Ru(CH2CHCHCH2)(PhEt) adsorbed on Ru(0001) precovered with 0.6 PhEt per nm², 1.59 nm² cell, PhEt: ethylbenzene | optB88-vdW//rev-vdW-DF2 (remark: the same calculation in rev-vdW-DF2 missed its lab check on clean surfaces; a bond is so stretched that an adsorbate may be little more than its pieces) | adsorption energy (negative if bound): -3.10 eV | change in adsorption energy from the clean surface (positive if weaker): 0.31 eV
RhH(CO)4 adsorbed on Rh(111) precovered with 9.9 H per nm², 1.01 nm² cell | optB88-vdW//rev-vdW-DF2 (remark: the same calculation in rev-vdW-DF2 missed its lab check on clean surfaces; an adsorbed state may be short-lived; it may split as it lands) | adsorption energy (negative if bound): -3.37 eV
GaN(0001) with NH$_2$ on three of every four top Ga atoms and NH$_3$ on the fourth, with adsorbed SiHCl$_3$, adsorbed as the whole molecule, 0.95 per square nanometre | RPBE-D3//r2SCAN+rVV10 (remark: not checked against measurements; the slab has an unscreened polarization field) | adsorption energy (negative if bound): -0.36 eV